Computed values

We ran HSE on HfZrMo4 (space group F-43m) and found that its volume is 17.9 Å³/atom.

We ran GGA-PBEsol on FrCsAgScCl₆ (space group F4̄3m) and found that its volume is 27.7 Å³/atom.

We ran GFN1-xTB (tight binding) on ordered Si₀.₅Ge₀.₅ (space group P6̄m2) and found that its volume is 23.2 Å³/atom.

When Zn2Sn2AsBiSb2 (space group C2) is calculated with PET-MAD-S 1.6 (machine-learned potential), the volume is 30.5 Å³/atom.